When the reaction CH3* + H* → CH4(g) (recombinative desorption) at two neighbouring rebonded atoms at a step's foot (Si-CH3 and Si-H) on otherwise Cl-covered Si(001)-2×1 with rebonded SB steps (4.73 nm² cell) is calculated with transition-state theory on rev-vdW-DF2//r²SCAN+rVV10 (remark: r2SCAN+rVV10 missed its lab check on barriers; a state with two lone dangling bonds may have a lower, spin-polarized form), the lg(k/s⁻¹) at 400 °C is -7.0, the lg(k/s⁻¹) at 600 °C is -2.3, the lg(k/s⁻¹) at 800 °C is 0.6 and the lg(k/s⁻¹) at 1000 °C is 2.6. We ran LAK on r²SCAN geometries on an O atom (bonded to 2 In and 1 Ga; 3.07 Å from the defect) at interstitial H (charge +1; as a hydroxyl; nearest metals Ga at 2.4 Å, In at 2.7 Å, Ga at 3.0 Å, Ga at 3.0 Å and In at 3.1 Å) in amorphous In-Ga oxide (In:Ga = 1:1) (remark: such values missed their lab check; a learned potential made the glass; the sign means little, as η is near 1) and found that its ¹⁷O quadrupole coupling constant (C_Q) is 2.07 MHz. We ran CCSD(T)//ωB97X-D3(BJ) on gaseous NCO (name: the neutral radical of the isocyanato ligand) (remark: not checked against measurements) and found that its vertical ionization energy is 12.04 eV, its vertical electron affinity (VEA) is 3.45 eV and its vertical photodetachment energy of the anion is 3.73 eV. We ran HSE06 on V_O with added H near the a-Al2O3/a-InGaZnO4 interface (2.5 Å into the a-InGaZnO4 from interface 2) (remark: one site in one model; a nearby site is lower; a lower state of another sort isn't counted; a lower structure may be missing; the passivant doesn't stay bonded at the defect; includes a wider rearrangement of the stack; its depth differs with its charge; not checked against measurements) and found that its binding energy relative to interstitial H 4.7 Å into amorphous InGaZnO4, bound positive, Fermi level at the amorphous InGaZnO4 valence band edge is 0.56 eV. When an O atom (bonded to 1 In and 3 Zn; 3.22 Å from the defect) at interstitial H (charge +1; as a hydroxyl; nearest metals Zn at 2.4 Å, In at 2.6 Å, Zn at 2.6 Å, Zn at 2.8 Å and In at 2.9 Å) in low-density a-InGaZnO4 model with ρ = 5.24 g·cm⁻³ is calculated with HSE06 on r²SCAN geometries (remark: such values missed their lab check; a learned potential made the glass), the ¹⁷O quadrupole coupling constant (C_Q) is 2.02 MHz. We ran B2GP-PLYP-D3(BJ)//ωB97X-D3(BJ) on ion-pair production in the gas phase (e + CF3CH=CHF → CF3CHCH⁺ + F⁻ + e) (parent molecule: (E)-1,3,3,3-tetrafluoropropene) (remark: not checked against measurements) and found that its thermodynamic threshold energy at 0 K is 11.19 eV. When wurtzite GaN with Sc on 41.7% of the cation sites ((0001) film at +1% biaxial strain, one quasi-random Ga28Sc20N48 cell) is calculated with r²SCAN+rVV10, the average Born effective charge of Ga perpendicular to the c axis is 2.76 e, the mean BEC of Ga along c is 2.85 e, the average Born effective charge of Sc perpendicular to the c axis is 3.03 e, the mean BEC of Sc along c is 3.33 e, the average Born effective charge of N perpendicular to the c axis is -2.87 e and the mean BEC of N along c is -3.05 e. When the rubidium lanthanum niobium oxide Rb2LaNb2O7 (Cmcm, #63) (r2SCAN-optimized geometry, lattice parameters a > b > c) is calculated with r²SCAN + SOC + Boltzmann transport with a constant mean free path (remark: not checked against measurements), the orbital magnetoresistance with the field perpendicular to the current (three-axis average, field × mean free path = 100 T nm) is 0.51 %, the orbital magnetoresistance with the field perpendicular to the current (three-axis average, field × mean free path = 1000 T nm) is 29 %, the orbital LMR at B × MFP = 100 T nm (mean of three axes) is 0.32 % and the orbital LMR at B × MFP = 1000 T nm (mean of three axes) is 14 %. We ran PBEsol on Zn and Ti co-doped wurtzite GaN (8.33% and 8.33% of cation sites, respectively) ((0001) monodomain film, in-plane biaxial strain -2%, a single quasi-random Ga40Zn4Ti4N48 configuration) (remark: the same calculation in r2SCAN+rVV10 missed its lab check) and found that its d33,f along the film normal is 1.49 pm/V. We ran HSE06-D3(BJ)//r²SCAN+rVV10 on the etch step (*O)2SiF2 + H2O(g) + H2O(g) → (*O)SiF2(OH) + *OH + H2O(g) (H2O breaking the Si-O back bond, with a second H2O as the proton's relay) on geminal-silanol-terminated α-quartz SiO2(0001) (9.7 OH nm⁻²) (1.44 nm² supercell) (remark: not checked against measurements; a better way to the gas may need less) and found that its desorption energy E_des of the volatile product is 0.58 eV. When the H–As complex (H_i–As_N) in gallium mononitride (GaN) (charge -1, atom: N with 4 Ga at 1.91 to 1.99 Å, 2.4 Å from the defect) is calculated with PBEsol ΔSCF on r²SCAN geometries (remark: such values missed their lab check), the ΔEB(N 1s) relative to the perfect crystal is -0.91 eV. We ran r²SCAN+rVV10 on a shorted capacitor of polar (Pca21) HfO2 (001) between W(110) electrodes (4 cation planes thick, bcc W strained to fit the film, abrupt single-domain model, polarization counted from cubic fluorite, at the interface that the polarization points away from) (remark: not checked against measurements) and found that its interfacial O–W contact density (O in the film, W in the electrode) is 19.1 per nm², its d_min(O_film–W_electrode) is 2.05 angstrom, its average O(film)–W(electrode) contact distance is 2.18 angstrom, its interfacial Hf–W contact density (Hf in the film, W in the electrode) is 28.0 per nm², its d_min(Hf_film–W_electrode) is 2.94 angstrom and its average Hf(film)–W(electrode) contact distance is 3.45 angstrom. When HBr/m-HfO2(-111) at a coverage of 5.3 HBr per nm², starting from the clean surface (surface unit cell of 1.31 nm²) is calculated with RPBE//r²SCAN+rVV10 (remark: a rebuilt layer, which a real surface needn't reach), the E_vac(modified) − E_vac(unmodified), each relative to the potential deep in the slab is 1.32 eV. We ran scalar-relativistic r²SCAN on the He–Sr pair (neutral atoms, isolated) (ΔE = E_pair − ΣE_atom, lowest electronic state identified) (remark: not checked against measurements) and found that its interaction energy at a separation of 2.2 Å is 0.611 eV, its interaction energy at a separation of 2.4 Å is 0.436 eV, its interaction energy at a separation of 2.6 Å is 0.329 eV, its interaction energy at a separation of 2.8 Å is 0.252 eV, its interaction energy at a separation of 3 Å is 0.193 eV and its interaction energy at a separation of 3.25 Å is 0.136 eV. When the gas-phase protolysis WO2Cl2 + N2H4 → WO2(NH2NH)Cl + HCl is calculated with transition-state theory with Eckart tunneling on PW6B95-D3(BJ)//ωB97X-D3(BJ) (remark: the same calculation in ωB97M-V missed its lab check on rates), the common logarithm of the high-pressure limiting rate coefficient in cm³ molecule⁻¹ s⁻¹ at 100 °C is -17.1, the common logarithm of the high-pressure limiting rate coefficient in cm³ molecule⁻¹ s⁻¹ at 200 °C is -16.6, the common logarithm of the high-pressure limiting rate coefficient in cm³ molecule⁻¹ s⁻¹ at 300 °C is -16.2 and the common logarithm of the high-pressure limiting rate coefficient in cm³ molecule⁻¹ s⁻¹ at 400 °C is -15.9. When the reaction HfF4(CO)(g) + e⁻ → HfF4⁻(g) + CO(g) is calculated with B2GP-PLYP-D3(BJ)//ωB97X-D3(BJ) (remark: not checked against measurements), the thermodynamic threshold energy at 0 K is -0.06 eV. We ran r²SCAN on r²SCAN+rVV10 geometries on a surface In atom (bonded to 5 O, and to S of the adsorbate; 1.4 Å below the adsorbate-free surface's top heavy atom; one of 2 alike) beside the adsorbed product of the step OH* + EtSH → SEt* + H2O on hydroxylated cubic bixbyite In2O3(111) (3.4 bridging OH/nm²) (areal coverage of 0.56 per square nanometer) (remark: the product may have lower forms) and found that its atoms-in-molecules (AIM) charge on In in the ground state is 1.85 e, its Bader charge of In with the core hole (hole charge included) is 2.23 e and its CLS_max − CLS_min for In 3d5/2 over like atoms (initial state) is 0.15 eV. When an ordered monolayer of the phosphonic acid C12H27O3P (R-PO(OH)2 → RPO3H* + ½ H2, R = dodecyl) on clean tantalum (110) surface is calculated with BEEF-vdW on rev-vdW-DF2 geometries (remark: not checked against measurements; a small difference, which magnifies errors), the energy change per molecule added on taking the packing density from 3.72 to 4.35 per nm² (negative if energy is released) is -4.7 eV and the energy change per molecule added on taking the packing density from 4.35 to 5.21 per nm² (negative if energy is released) is -0.8 eV. When a Ge-for-Ba substitution (Ge_Ba) in rhombohedral barium metatitanate is calculated with HSE06 (remark: the host's gap is unsure), the E(2+/0) - E_VBM is 1.91 eV and the E_CBM - E(2+/0) is 2.38 eV. We ran B3LYP-D4/C-PCM on the first intermediate in the aqueous cleavage of the Si-Si bond of Si(SiH3)2(OH)-SiH3 (a cluster model of silicon) by water (6 further explicit waters, in pure water, associative path; at this point: adduct) and found that its Si–Si_LG distance (LG: leaving group) is 2.501 angstrom. We ran PBEsol on B-doped wurtzite Al0.67Sc0.33N with B on 16.7% of cation sites ((0001) film, in-plane biaxial strain -3%, a single quasi-random Al24Sc16B8N48 configuration, best (lowest) unconstrained path found for reversing P in 48 f.u.) (remark: not checked against measurements; the path passes a structure below both polar states) and found that its energy barrier to polarisation reversal, ΔEb is 23.2 meV per formula unit. We ran transition-state theory with Eckart tunneling on PBE0-D3(BJ)//ωB97X-D3(BJ) on the gas-phase reaction CH3C(O)OH + Si(NH2)(OSiH3)3 → NH3 + Si(OSiH3)3(OC(O)(CH3)) (second reactant: a molecular model of an amino group on oxide; surface modeled: silicon oxynitride) (remark: not checked against measurements; overstated, as the saddle lies below the reactants) and found that its common logarithm of the high-pressure limiting rate coefficient in cm³ molecule⁻¹ s⁻¹ at 100 °C is -15.0, its common logarithm of the high-pressure limiting rate coefficient in cm³ molecule⁻¹ s⁻¹ at 200 °C is -15.5, its common logarithm of the high-pressure limiting rate coefficient in cm³ molecule⁻¹ s⁻¹ at 300 °C is -15.8 and its common logarithm of the high-pressure limiting rate coefficient in cm³ molecule⁻¹ s⁻¹ at 400 °C is -15.9. We ran transition-state theory on rev-vdW-DF2//r²SCAN+rVV10 on the reaction MoO2Cl2 → MoO2Cl* + Cl* at a full inhibitor layer of bis(dimethylamino)dimethylsilane (bound by SiMe2(NMe2)2 → SiC6H17N2* + ½ H2; 2.0 per nm²) on pristine Mo(110) (lateral cell area 1.54 nm², under 10 Pa of gas) (remark: not checked against measurements; from a constrained structure, not a true saddle; the adsorbed precursor is ionized, so this holds only at about one per cell; the inhibitors move aside, over an unknown barrier; the top may be a constrained point on the way into the layer; with estimated vibrations) and found that its base-10 logarithm of the per-site net rate in s⁻¹ at 250 °C, assuming no competing reactions is 4.2, its base-10 logarithm of the per-site net rate in s⁻¹ at 400 °C, assuming no competing reactions is 4.1 and its base-10 logarithm of the per-site net rate in s⁻¹ at 550 °C, assuming no competing reactions is 3.9. We ran PBEsol ΔSCF on r²SCAN+rVV10 geometries on a surface Ir atom (bonded to 2 H and 9 Ir; 0.1 Å above the adsorbate-free surface's top heavy atom) beside reacted H2 (split into 2 × H (on Ir)) on bare Ir(111) (coverage 0.98 per nm²) (remark: other products may be lower) and found that its Ir 4f7/2 binding energy (referenced to the Fermi level, calibrated to one measured line) is 60.35 eV and its binding energy offset of the iridium 4f7/2 photoemission peak from the substrate's own peak is -0.45 eV.